DFT (PBEsol) predicts that a Ge<sub>P</sub> center (site 1 of 2) in MgSb<sub>2</sub>P<sub>2</sub>O<sub>10</sub> [P1] (1/6 substitution) has a total magnetization of the cell of 1 Bohr magnetons and a largest atomic spin magnetic moment of 0.158 Bohr magnetons.